DFT results

According to r2SCAN+rVV10, I41/amd YPO4(110) on Fm-3m LaP(100) has an ideal work of separation of 0.671 J/m^2, a shortest distance across the interface of 2.47 Å and an interface dipole of 0.500 eV.
According to r2SCAN+rVV10, PdS2 (001) on an As2Te3 (001) substrate has an ideal work of separation of 0.351 J/m^2, a shortest distance across the interface of 3.04 Å and an interface dipole of 0.0700 eV.